DFT results

crystal; system; theory; remark; net Ru deposition per ALD cycle at 100 °C [atoms/nm²]
Ru(acac)2(CO)2/O3/H2 thermal ALD process for Ru on Ru(0001); doses: 10 Pa for 2 s then 100 Pa for 10 s then 100 Pa for 10 s, with 5 s purges, acac: acetylacetonate; a mean-field microkinetic model on RPBE//rev-vdW-DF2 (worse than guessing on published processes); "this model missed its lab check; the model has no sink for the precursor's carbon, so any that stays limits growth; no growth of Ru, with solid RuO2 favoured; that may be false, as this functional puts deposition too far uphill"; 0.00